Calculated properties

r2SCAN+rVV10 with HSE06 band edges gives a film of SrF2(110) on Cu2O(110) a ΔEv (SrF2 relative to Cu2O) of -5.17 eV and a ΔEc (SrF2 relative to Cu2O) of 1.95 eV.

r2SCAN+rVV10 with HSE06 band edges gives a film of hexagonal GaN(11-20) on Rb2Se(110) a ΔEv (GaN relative to Rb2Se) of -0.984 eV and a ΔEc (GaN relative to Rb2Se) of -0.415 eV.

r2SCAN+rVV10 with HSE06 band edges gives a film of InNbO4(110) on RbHoSe2(10-14) (remark: 4f levels left out) a ΔEv (InNbO4 relative to RbHoSe2) of -2.61 eV and a ΔEc (InNbO4 relative to RbHoSe2) of -0.308 eV.

r2SCAN+rVV10 with HSE06 band edges predicts that a film of KMgF3(100) on BaWO4(001) has a ΔEv (KMgF3 relative to BaWO4) of -0.791 eV and a ΔEc (KMgF3 relative to BaWO4) of 2.79 eV.

r2SCAN+rVV10 with HSE06 band edges predicts that a film of cubic CdSe(110) on InAs(110) has a ΔEv (CdSe relative to InAs) of -0.807 eV and a ΔEc (CdSe relative to InAs) of 0.293 eV.

r2SCAN+rVV10 with HSE06 band edges gives a film of YOF(0001) on LaTaO4(011) a ΔEv (YOF relative to LaTaO4) of 0.00571 eV and a ΔEc (YOF relative to LaTaO4) of 1.67 eV.

r2SCAN+rVV10 with HSE06 band edges gives I-42d SiO2(100) on Fd-3m Gd2Ti2O7(110) (remark: 4f levels left out) a ΔEv (SiO2 relative to Gd2Ti2O7) of -2.89 eV and a ΔEc (SiO2 relative to Gd2Ti2O7) of 0.445 eV.

r2SCAN+rVV10 with HSE06 band edges predicts that Pnma CaTiO3(001) on F-43m ZnSe(110) has a ΔEv (CaTiO3 relative to ZnSe) of -2.59 eV and a ΔEc (CaTiO3 relative to ZnSe) of -1.00 eV.

r2SCAN+rVV10 with HSE06 band edges predicts that a film of SnS(100) on BP(110) has a ΔEv (SnS relative to BP) of -0.265 eV and a ΔEc (SnS relative to BP) of -0.986 eV.

r2SCAN+rVV10 with HSE06 band edges predicts that a film of BeS(110) on TiO2(100) (P42/mnm) has a ΔEv (BeS relative to TiO2) of 1.59 eV and a ΔEc (BeS relative to TiO2) of 2.29 eV.

r2SCAN+rVV10 with HSE06 band edges predicts that a film of AlP(110) on CdGeAs2(100) has a ΔEv (AlP relative to CdGeAs2) of -1.18 eV and a ΔEc (AlP relative to CdGeAs2) of 0.633 eV.

r2SCAN+rVV10 with HSE06 band edges gives a film of SrCl2(110) on SnO2(110) a ΔEv (SrCl2 relative to SnO2) of 0.0648 eV and a ΔEc (SrCl2 relative to SnO2) of 3.86 eV.

As measured, the interface of SnS with CdS has a valence band offset of 1.59 eV (SnS's edge is the higher, film, chemical bath SnS on chemical bath CdS, XPS) and a conduction band offset of 0.24 eV (SnS's edge is the higher, film, electrodeposited SnS; from valence offset and gaps, XPS). r2SCAN+rVV10 with HSE06 band edges gives Pnma SnS(100) on F-43m CdS(110) a ΔEv (SnS relative to CdS) of 1.53 eV and a ΔEc (SnS relative to CdS) of 0.650 eV.

r2SCAN+rVV10 with HSE06 band edges gives a film of cubic CdS(110) on ZnSnAs2(110) a ΔEv (CdS relative to ZnSnAs2) of -1.42 eV and a ΔEc (CdS relative to ZnSnAs2) of 0.0508 eV.

r2SCAN+rVV10 with HSE06 band edges predicts that P63/mmc BN(0001) on P63/mmc WS2(0001) has a ΔEv (BN relative to WS2) of -0.761 eV and a ΔEc (BN relative to WS2) of 3.25 eV.

r2SCAN+rVV10 with HSE06 band edges gives a film of RbBr(100) on RbTmO2(0001) (remark: 4f levels left out) a ΔEv (RbBr relative to RbTmO2) of -4.20 eV and a ΔEc (RbBr relative to RbTmO2) of -3.96 eV.

r2SCAN+rVV10 with HSE06 band edges gives a film of CaTe(100) on CdTe(100), fit 2 a ΔEv (CaTe relative to CdTe) of -0.268 eV and a ΔEc (CaTe relative to CdTe) of 0.465 eV.

r2SCAN+rVV10 with HSE06 band edges gives Fm-3m SrF2(110) on P-4m2 InGaAs2(100) [zincblende (110)], fit 3 a ΔEv (SrF2 relative to InGaAs2) of -5.48 eV and a ΔEc (SrF2 relative to InGaAs2) of 3.03 eV.

r2SCAN+rVV10 with HSE06 band edges gives a film of LiBr(110) on Ag2GeS3(110), fit 2 a ΔEv (LiBr relative to Ag2GeS3) of -1.88 eV and a ΔEc (LiBr relative to Ag2GeS3) of 2.64 eV.

r2SCAN+rVV10 with HSE06 band edges predicts that Fm-3m CaF2(110) on I-42d CuGaS2(101), fit 2 has a ΔEv (CaF2 relative to CuGaS2) of -4.37 eV and a ΔEc (CaF2 relative to CuGaS2) of 2.94 eV.

r2SCAN+rVV10 with HSE06 band edges gives a film of monoclinic HfZrO4(001) [ferroelectric hafnia (100)] on K2Pt(110) a ΔEv (HfZrO4 relative to K2Pt) of -2.82 eV and a ΔEc (HfZrO4 relative to K2Pt) of 1.08 eV.

r2SCAN+rVV10 with HSE06 band edges gives a film of Sc2O3(100) on NdBO3(101) (remark: 4f levels left out) a ΔEv (Sc2O3 relative to NdBO3) of 0.391 eV and a ΔEc (Sc2O3 relative to NdBO3) of -0.346 eV.

r2SCAN+rVV10 with HSE06 band edges gives Fm-3m K2Te(110) on Pm-3m PbTiO3(110) a ΔEv (K2Te relative to PbTiO3) of 1.13 eV and a ΔEc (K2Te relative to PbTiO3) of 1.20 eV.

r2SCAN+rVV10 with HSE06 band edges predicts that Fm-3m NaI(100) on P63mc GaN(10-10) has a ΔEv (NaI relative to GaN) of -0.0581 eV and a ΔEc (NaI relative to GaN) of 1.21 eV.

r2SCAN+rVV10 with HSE06 band edges predicts that a film of hexagonal Si3N4(11-20) on CuInSe2(101) has a ΔEv (Si3N4 relative to CuInSe2) of -1.75 eV and a ΔEc (Si3N4 relative to CuInSe2) of 3.30 eV.

r2SCAN+rVV10 with HSE06 band edges gives a film of HfS2(0001) on InSe(0001) (P63/mmc), fit 2 a ΔEv (HfS2 relative to InSe) of -0.978 eV and a ΔEc (HfS2 relative to InSe) of -0.253 eV.

r2SCAN+rVV10 with HSE06 band edges gives a film of Ca3BN3(100) on MgH2(110) a ΔEv (Ca3BN3 relative to MgH2) of 4.03 eV and a ΔEc (Ca3BN3 relative to MgH2) of 0.446 eV.

r2SCAN+rVV10 with HSE06 band edges predicts that a film of MgF2(101) on BaCO3(100) has a ΔEv (MgF2 relative to BaCO3) of -2.73 eV and a ΔEc (MgF2 relative to BaCO3) of 0.635 eV.

r2SCAN+rVV10 with HSE06 band edges predicts that a film of AlN(10-10) on LiO(10-10) has a ΔEv (AlN relative to LiO) of 0.124 eV and a ΔEc (AlN relative to LiO) of 1.41 eV.

r2SCAN+rVV10 with HSE06 band edges predicts that a film of CaF2(111) on ScPO4(100) has a ΔEv (CaF2 relative to ScPO4) of -1.26 eV and a ΔEc (CaF2 relative to ScPO4) of 1.52 eV.

r2SCAN+rVV10 with HSE06 band edges gives a film of BaF2(111) on ZrSe3(001) a ΔEv (BaF2 relative to ZrSe3) of -3.40 eV and a ΔEc (BaF2 relative to ZrSe3) of 4.49 eV.

r2SCAN+rVV10 with HSE06 band edges gives a film of CaO(100) on trigonal SiO2(01-11) a ΔEv (CaO relative to SiO2) of 2.14 eV and a ΔEc (CaO relative to SiO2) of -0.412 eV.